Simulation summary

| Crystal | Symmetry | System | Method | Remark | Result |
|---|---|---|---|---|---|
| monoclinic HfO₂ | - | Ta(Hf) defect | HSE06 | spin-orbit coupling matters here, and is left out; less sure for a partly filled d or f shell; the host's gap may be too narrow; this method missed its lab check | trap level E_t − E_v (+1/0) 4.56 eV; trap depth E_c − E_t (+1/0) 1.12 eV; trap level E_t − E_v (0/-1) 5.18 eV; trap depth E_c − E_t (0/-1) 0.50 eV |
| pristine Co(0001) | - | reaction Ru(C6H6)(chd) → Ru(chd)* + C6H6* (Ru(C6H6)(chd) = (benzene)(1,3-cyclohexadiene)ruthenium), in-plane cell area 0.84 nm² | rev-vdW-DF2//r²SCAN+rVV10 | r2SCAN+rVV10 missed its lab check on barriers; a higher saddle may lie on the way; crowded by its periodic images; the saddle may be that of another motion | transition-state energy relative to the separated reactants -1.37 eV |
| amorphous mixed oxide of indium, gallium and zinc in the atomic proportions 3:1:2 | - | In atom (neighbours O at 2.04, 2.05, 2.13, 2.26 and 2.26 Å; nearest metal Zn at 2.77 Å), undefected host, quenched structure no. 4 | r²SCAN ΔSCF | not checked against measurements; a learned potential made the glass | In 3d core-level shift (CLS) from the mean In binding energy in the pristine film -0.25 eV |
| CH₃N(CH₂)CHCHNCH₃(a) → CH₃N(CH)CHCHNCH₃(a) + H(a) on CoSi(100)-Co/Si | - | - | optB88-vdW//rev-vdW-DF2 | not checked against measurements | ΔE_r (each adsorbed species calculated separately) 0.18 eV |
| germanium on the indium site near the interface of a-HfO₂ on a-In₂O₃ | - | 3.1 angstroms inside the In₂O₃ (amorphous) from interface 1 | r2SCAN | one site in one model; shallow levels aren't counted; includes a wider rearrangement of the stack | stable defect charge at E_F − E_V = 0, with E_V that of a-In₂O₃ 3 e; q at E_F = E_CBM of amorphous In₂O₃ 1 e |
| rhombohedral GeTe | - | Sn(Te) defect, atoms exchanged with reservoirs of the pure elements | r²SCAN+rVV10 with HSE06 band edges | not checked against measurements | energy of defect formation with the Fermi level at the gap centre 0.84 eV; ground-state defect charge for E_F − E_V = E_g/2 -2 e |
| unsupported (011) nanosheet comprising 4 cationic layers of orthorhombic Pca21-ZrO₂ | - | [001] polar axis, 1×2 in-plane cell, O²⁻ excess on the positive side and deficit on the negative side of 1 each per 76 Å² cell, sides defined by the as-cut polarization | one-shot HSE06 on r²SCAN+rVV10 orbitals and geometries | not checked against measurements; the film left that phase as it relaxed, and what it became depends on the search; rough, as the bare film leaves this phase | energy change relative to the bare film per pair of surface charges added (negative = favorable) 2.183 eV |
| an α-In2Se3-type monolayer of In2Se3 | - | at -2% biaxial strain, uniform polarization reversal at fixed lattice, starting with the fourfold metal below and sixfold above, s is the path length over all atoms | r²SCAN+rVV10 | not checked against measurements | energy relative to the start at s = 2.94 Å -39.1 meV per 5-atom cell; energy relative to the start at s = 3.38 Å -25.0 meV per 5-atom cell; energy relative to the start at s = 3.79 Å 5.1 meV per 5-atom cell; energy relative to the start at s = 4.25 Å 21.0 meV per 5-atom cell; energy relative to the start at s = 4.66 Å 16.9 meV per 5-atom cell; energy relative to the start at s = 5.07 Å 5.9 meV per 5-atom cell |
| Sn-alloyed anatase TiO₂ with 2 Sn on the Ti sublattice per 8 formula units | - | one SQS realization, zero-stress geometry, s.g. C2/m, axes in the parent anatase setting with a ≤ b | LDA | the same calculation in PBEsol on the r2SCAN+rVV10 structure missed its lab check | high-frequency dielectric constant along a 6.00; optical dielectric constant along the b axis 5.81; optical dielectric constant along the c axis 5.60 |
| alpha-quartz SiO2 | P3221 | Ag on Si's site, charge 0, spin 1/2, about C2 symmetry, nucleus: O with 1 Si at 1.65 Å and 1 Ag at 2.05 Å, with the most spin, mean of 2 alike | DD-PBE0 on HSE06 geometries | HSE06, which gave the structure, may spread the hole too far | ¹⁷O A_iso -5.58 MHz; ¹⁷O axial hyperfine parameter b with A∥ = a + 2b -93.1 MHz; eQV_zz/h at the ¹⁷O nucleus -13.0 MHz; ∫(ρ↑ − ρ↓) dV over the atom's Voronoi cell 0.572 electrons |
| 6-cation-layer rutile (P42/mnm) TiO₂(101) slab in vacuum | - | bare slab subjected to a biaxial strain of +2% | r²SCAN+rVV10 | not checked against measurements | effective coordination number (ECoN) of cation layer 1, counted from the surface (average of the two surfaces) 4.1; effective coordination number (ECoN) of cation layer 2, counted from the surface (average of the two surfaces) 5.6; effective coordination number (ECoN) of cation layer 3, counted from the surface (average of the two surfaces) 5.65 |
| a-SiC:H (42 at.% H, Si₄₀C₄₄H₆₀) | - | one Xe atom, bottleneck site of one supercell, within a ring formed by 14 Si and 11 C atoms, centred 1.14 Å from the closest atom of the undistorted network, shortest contact Xe···H = 2.35 Å | PBE0-D3(BJ) on r²SCAN+rVV10 geometries | not checked against measurements; the glass is a bond-switching model | bottleneck energy of the easiest permeation path through the glass, relative to the permeant in vacuum 3.96 eV; migration energy E_m (deepest site to the peak of the lowest-barrier path across the glass) 3.09 eV |